crystal  space group  theory  result
chernovite-(Y) (YAsO$_4$)  -  DFT (r2SCAN)  average sound velocity v$_m$ 3.86 km/s; maximum sound velocity over all directions 8.25 km/s; lowest elastic wave velocity along any direction 2.03 km/s; Z$_{ac}$ (polycrystalline) 32.5 MRayl; minimum lattice thermal conductivity at 300 K (Cahill model) 1.14 W/(m·K)
NaW3Te3  C2/m  r2SCAN+rVV10  average volume per atom 27 Å³/atom